Relaxed structures from a DFT study of Cl on S's site next to a vacancy of Zn in ZnS (F-43m)

They can include metastable forms, forms that only their symmetry keeps from distorting, and reference structures, such as a clean host or a free molecule. Many lattices were held, and may come from another functional. Learned potentials proposed many of the starting structures, and made any amorphous part.

A supercell with the defect (1 Cl, 107 S and 107 Zn atoms, charge -1), relaxed in r2SCAN:
215
Lattice="0 16.1704 0 -16.1704 0 0 0 0 16.1704" pbc="T T T"
Zn -10.785 -0.001 0.001
Zn -13.476 2.716 0
Zn -8.087 2.699 0
Zn -2.681 2.702 -0.001
Zn -10.8 5.398 -0.001
Zn -5.383 5.405 0
Zn -16.091 5.472 0.038
Zn -8.091 8.088 0.004
Zn -2.613 8.165 0.038
Zn -10.804 10.765 0.015
Zn -5.37 10.78 0
Zn -13.491 13.451 0.015
Zn -8.086 13.471 0.001
Zn -2.687 13.455 -0.001
Zn -16.168 16.164 0.004
Zn -5.386 16.169 0
Zn -13.55 8.034 0.074
Zn -0.051 10.707 0.074
S -9.431 1.348 1.347
S -14.822 1.351 1.346
S -4.039 1.35 1.347
S -6.735 4.047 1.346
S -1.326 4.051 1.337
S -9.437 6.74 1.347
S -4.032 6.757 1.338
S -12.142 9.432 1.347
S -6.734 9.433 1.346
S -14.823 12.113 1.348
S -9.434 12.127 1.344
S -12.129 14.821 1.344
S -6.737 14.824 1.347
S -1.345 14.818 1.347
S -12.126 4.043 1.353
S -14.892 6.795 1.418
S -1.29 9.364 1.417
S -4.042 12.129 1.353
Zn -2.763 5.32 2.604
Zn -13.513 5.472 2.617
Zn -2.614 10.742 2.617
Zn -10.786 2.702 2.689
Zn -5.4 2.686 2.69
Zn 0.001 2.698 2.696
Zn -8.096 5.394 2.688
Zn -10.81 8.09 2.69
Zn -5.385 8.085 2.695
Zn -13.548 10.706 2.746
Zn -8.091 10.776 2.692
Zn -16.165 13.445 2.689
Zn -10.795 13.46 2.697
Zn -5.383 13.47 2.689
Zn -13.479 16.164 2.692
Zn -8.09 16.166 2.692
Zn -2.692 16.159 2.688
S -12.127 1.346 4.04
S -6.74 1.345 4.044
S -1.345 1.343 4.04
S -9.433 4.043 4.044
S -4.047 4.038 4.047
S -14.813 4.052 4.024
S -12.134 6.738 4.043
S -6.742 6.74 4.04
S -14.892 9.364 3.985
S -9.437 9.433 4.04
S -4.033 9.441 4.024
S -12.136 12.119 4.032
S -6.738 12.128 4.04
S -1.348 12.121 4.042
S -14.822 14.818 4.04
S -9.435 14.82 4.04
S -4.042 14.823 4.044
Cl -1.406 6.677 4.105
Zn -13.513 8.165 5.307
Zn -16.092 10.743 5.307
Zn -13.475 2.702 5.376
Zn -8.09 2.696 5.388
Zn -2.69 2.68 5.383
Zn -10.796 5.406 5.373
Zn -5.404 5.396 5.383
Zn -8.096 8.091 5.386
Zn -10.801 10.781 5.383
Zn -5.383 10.78 5.376
Zn -13.475 13.454 5.382
Zn -8.089 13.472 5.387
Zn -2.679 13.459 5.374
Zn -16.164 16.159 5.386
Zn -10.784 16.166 5.387
Zn -5.389 16.165 5.388
Zn -16.078 5.317 5.467
Zn -2.765 8.174 5.463
S -9.434 1.347 6.737
S -4.043 1.347 6.738
S -14.822 1.35 6.733
S -12.129 4.045 6.735
S -6.737 4.042 6.737
S -1.355 4.036 6.744
S -9.433 6.736 6.737
S -4.049 6.731 6.744
S -14.812 6.759 6.73
S -12.126 9.427 6.737
S -6.735 9.434 6.733
S -1.327 9.443 6.729
S -14.828 12.129 6.737
S -9.434 12.126 6.735
S -4.041 12.127 6.735
S -12.129 14.821 6.735
S -6.738 14.822 6.737
S -1.349 14.823 6.737
Zn -16.165 2.685 8.095
Zn -10.785 2.698 8.082
Zn -5.391 2.695 8.085
Zn -13.475 5.404 8.078
Zn -8.09 5.392 8.083
Zn -2.69 5.396 8.1
Zn -10.785 8.09 8.078
Zn -5.4 8.091 8.095
Zn -0.001 8.086 8.083
Zn -13.475 10.78 8.065
Zn -8.087 10.78 8.081
Zn -2.682 10.78 8.077
Zn -16.165 13.47 8.077
Zn -10.784 13.472 8.082
Zn -5.387 13.47 8.082
Zn -13.476 16.168 8.081
Zn -8.087 16.169 8.084
Zn -2.693 16.165 8.084
S -12.129 1.348 9.432
S -6.738 1.347 9.433
S -1.35 1.345 9.435
S -14.822 4.046 9.43
S -9.434 4.043 9.433
S -4.043 4.042 9.433
S -12.127 6.74 9.434
S -6.74 6.735 9.435
S -1.346 6.739 9.438
S -14.821 9.434 9.43
S -9.431 9.433 9.432
S -4.039 9.434 9.43
S -12.129 12.127 9.431
S -6.737 12.127 9.432
S -1.345 12.128 9.433
S -14.823 14.824 9.432
S -9.433 14.822 9.432
S -4.043 14.822 9.433
Zn -10.782 -0.001 10.78
Zn -13.476 2.699 10.782
Zn -8.087 2.696 10.782
Zn -2.693 2.696 10.786
Zn -16.164 5.393 10.792
Zn -10.784 5.393 10.784
Zn -5.389 5.392 10.785
Zn -13.479 8.088 10.787
Zn -8.09 8.087 10.784
Zn -2.692 8.092 10.792
Zn -16.168 10.776 10.787
Zn -10.785 10.779 10.781
Zn -5.387 10.78 10.782
Zn -13.477 13.471 10.781
Zn -8.086 13.473 10.781
Zn -2.692 13.471 10.784
Zn -16.168 16.166 10.784
Zn -5.389 16.169 10.782
S -14.823 1.348 12.126
S -9.433 1.348 12.128
S -4.043 1.347 12.129
S -12.129 4.045 12.129
S -6.738 4.042 12.129
S -1.349 4.043 12.128
S -14.822 6.74 12.133
S -9.435 6.74 12.13
S -4.042 6.736 12.128
S -12.129 9.436 12.13
S -6.737 9.433 12.126
S -1.345 9.433 12.132
S -14.82 12.127 12.129
S -9.432 12.128 12.127
S -4.041 12.126 12.129
S -12.127 14.823 12.127
S -6.737 14.822 12.128
S -1.345 14.82 12.13
Zn -13.477 -0.001 13.48
Zn -8.086 0 13.477
Zn -16.165 2.702 13.48
Zn -10.784 2.698 13.478
Zn -5.387 2.698 13.481
Zn -13.474 5.398 13.496
Zn -8.09 5.393 13.478
Zn -2.679 5.406 13.491
Zn -16.166 8.089 13.506
Zn -10.796 8.083 13.491
Zn -5.383 8.09 13.48
Zn -13.491 10.764 13.499
Zn -8.086 10.779 13.48
Zn -2.688 10.781 13.496
Zn -10.785 13.471 13.48
Zn -5.387 13.472 13.479
Zn -0.002 13.46 13.49
Zn -2.692 16.166 13.479
S -12.129 1.349 14.824
S -6.737 1.348 14.824
S -1.345 1.346 14.822
S -14.828 4.043 14.821
S -9.434 4.045 14.824
S -4.041 4.045 14.824
S -12.137 6.748 14.832
S -6.739 6.74 14.822
S -1.348 6.738 14.83
S -14.824 9.432 14.838
S -9.434 9.435 14.823
S -4.043 9.427 14.821
S -12.127 12.128 14.822
S -6.736 12.127 14.824
S -1.337 12.119 14.831
S -14.82 14.821 14.823
S -9.432 14.823 14.822
S -4.04 14.821 14.824
